Within PET-OMat-S (machine-learned potential), the (010) surface of HfFeSi (Pnma) (5.9 Å film) is found to have a surface energy of 2.43 J/m².
The (010) surface of RhPbBi (Ima2) (13.4 Å film) was studied in PBEsol, where its surface energy equals 0.57 J/m².
cubic diamond (carbon) was studied in HSE06, where its calculated smallest direct gap equals 7.033 eV. Measurements on C (Fd-3m) find a smallest direct gap of 7.3 eV (diamond, Γ25'v to Γ15c).
NbMo2WTe8 (Pm) was studied in PBE+D3(BJ), where its density of states within about 0.4 eV of the Fermi level equals 0.333 states/eV per atom and its energy of mixing from NbW3Te8 and NbMo3Te8 in the Pm structure equals -0.818 meV/atom.